| Compound | Symmetry | Case | Theory | Remark | Result |
|---|---|---|---|---|---|
| HSCH$_2$CH$_2$SH(g) + e⁻ → CH$_2$SH⁻(g) + CH$_2$SH(g) | - | parent molecule: 1,2-ethanedithiol | PBE0-D3(BJ)//ωB97X-D3(BJ) | not checked against measurements | thermodynamic threshold energy at 0 K 2.71 eV |
| polar orthorhombic (Pca21) ZrO2 with Sc on 6.25% of the cation sites and compensating vacancies on 1.56% of the O sites | - | (111) film at 0% biaxial strain, one quasi-random Zr30Sc2O63 cell, uniform polarization reversal through the tetragonal structure | HSE06 on r2SCAN+rVV10 geometries | - | computed band gap (at the transition state) 5.4 eV |
| the reaction (CH3)3CN* → CH3C(CH2)(CH3)N* + H* on Si-terminated tetragonal MoSi2(112) precovered with 16.9 Si per nm² | - | 1.24 nm² cell | RPBE//rev-vdW-DF2 | not checked against measurements; the surface itself rearranges; the layer rearranges into a lower form than its reference; the layer has a lower arrangement that the search missed | ΔE$_r$ (each adsorbed species calculated separately) -0.44 eV |
| aqueous-phase conversion of [In(H$_2$O)$_6$]³⁺ to [In(C$_6$H$_4$O$_2$)(H$_2$O)$_4$]⁺ by uptake of C$_6$H$_4$O$_2$²⁻ and loss of 2 H$_2$O | - | ligand, in any protonation state: catecholate | ωB97M-V/SMD//B3LYP-D4 with 12 explicit outer waters plus a DLPNO-CCSD(T) correction found without them | the same calculation in ωB97M-V/SMD missed its lab check; the method's mean absolute error on like measurements is 2.3 log units | log10 of the stability constant at 25 °C 22.3 |
| yttrium and niobium co-doped ZrO$_2$, monoclinic P21/c polymorph, 6.25% and 6.25% of cation sites respectively | - | in-plane lattice fixed to the polar phase's (001) plane at +2% biaxial strain, most stable orientation of this phase, one Zr$_{28}$Y$_2$Nb$_2$O$_{64}$ special quasirandom structure | r2SCAN+rVV10 | - | cell volume per cation 35.40 Å³; average in-plane normal stress, (σ$_1$ + σ$_2$)/2, tension positive 0.0 GPa |
| Sn-substituted anatase TiO$_2$ (1 Sn on Ti sites per 8 formula units) | - | film orientation: (101), biaxial strain: +2%, space group: Cm, No. 8 | r2SCAN+rVV10 | not checked against measurements | Sn effective coordination number 6; maximum tin offset with respect to its site in the ideal structure 0.04 Å; maximum oxygen offset with respect to its site in the ideal structure 0.13 Å |
| uncovered (111) face of CoSi$_2$ with a terminal silicon–cobalt–silicon trilayer | - | Cl atom (in Cl3Zr; bonded to Zr) of reacted ZrCl4 (split into Cl3Zr (on Co and Si) and Cl (on Co and Si)), areal coverage of 0.91 per square nanometer | r2SCAN+rVV10 | other products may be lower | Cl–Zr bond length 2.35 Å; Δz above the uppermost heavy atom of the adsorbate-free surface 3.6 Å |
| InGaZnO$_4$ (amorphous, low density, 5.53 g/cm³) | - | Ga atom (bonded to 4 O; 3.00 Å from the defect) at interstitial H (charge -1; as a hydroxyl; nearest metals Zn at 2.5 Å, Ga at 2.6 Å, In at 2.7 Å, Zn at 2.8 Å and Ga at 3.0 Å) | HSE06 on r2SCAN geometries | such values missed their lab check; a learned potential made the glass; the structure isn't a minimum in HSE06; metals trap two of the electrons, and in HSE06 such forms are almost never as stable as charge +1; includes a lasting rearrangement of the glass | ⁷¹Ga C_Q 17.2 MHz |
| gaseous RuH(cymene)I | - | cymene: p-cymene | ωB97X-D3(BJ) | - | dipole moment 6.71 D |
| TiTaN$_2$ | No. 141 | vacancy-mediated Ni diffusion, atomically ordered alloy, impurity substituting for nitrogen and paired with a vacant nitrogen site | RPBE on r2SCAN geometries | the same calculation in r2SCAN missed its lab check | activation energy of diffusion at a fixed vacancy concentration 2.13 eV |
| W | No. 229 | exchange of a solute V atom with a neighboring W vacancy, 2.74 Å hop along (0.5, 0.5, 0.5) in fractional coordinates | RPBE | not checked against measurements | saddle-point energy relative to the initial state 1.40 eV |
| surface formed by adsorbing HF on bare MgO(100) at an areal density of 0.7 nm⁻² | - | in-plane supercell area: 1.41 nm2 | r2SCAN+rVV10 | from a provisional projection | mean H-O ICOHP for added H bonded to 1 O -8.46 eV; mean BO(H–O) by ICOBI, added H bonded to 1 O 0.63 |
| bare α-Al2O3(0001) | - | C atom (bonded to 3 H and Al, and to Al of the surface; one of 2 alike) of intact adsorbed AlMe2(OiPr), coverage 0.73 per nm² | r2SCAN+rVV10 | at best metastable, as a reacted form is lower | minimum C–H bond length 1.09 Å; max. C-H bond distance 1.11 Å; C–Al bond length 2.24 Å; adsorbate–substrate bond distance d(C–Al) 2.12 Å; Δz above the uppermost heavy atom of the adsorbate-free surface 2.3 Å |
| otherwise H-covered diamond(001)-2×1 | - | reaction H(g) + CH3* → CH2* + H2(g) (abstraction by a radical) at a surface C atom, next to an H-covered C atom, in-plane cell area 1.01 nm² | transition-state theory on r2SCAN+rVV10 | this method missed its lab check on barriers | lg(r/s⁻¹) per free surface site, gas → TS, 1 Torr, 700 °C 4.9; lg(r/s⁻¹) per free surface site, gas → TS, 1 Torr, 900 °C 5.0; lg(r/s⁻¹) per free surface site, gas → TS, 1 Torr, 1100 °C 5.0 |
| complex formation equilibrium C$_3$H$_4$N$_2$ + [Ni(C$_3$H$_4$N$_2$)(H$_2$O)$_5$]²⁺ ⇌ [Ni(C$_3$H$_4$N$_2$)$_2$(H$_2$O)$_4$]²⁺ + H$_2$O in aqueous medium | - | ligand, in any protonation state: pyrazole | PBE0-D3(BJ)/SMD//B3LYP-D4 with 12 explicit outer waters | the same calculation in ωB97M-V/SMD missed its lab check; the method's mean absolute error on like measurements is 2.2 log units | log10 of the stability constant at 25 °C 2.3 |
| atomic F adsorbed on bare β-Mo$_2$N(001) | - | surface concentration 0.69E14 cm-2 | RPBE | the same calculation in r2SCAN+rVV10 missed its lab check; the surface is metastable, as it has a lower form; a bond of the surface opens | adsorption energy E$_{ads}$ (negative = exothermic) -4.95 eV; adsorption energy relative to ½ F$_2$ -3.97 eV |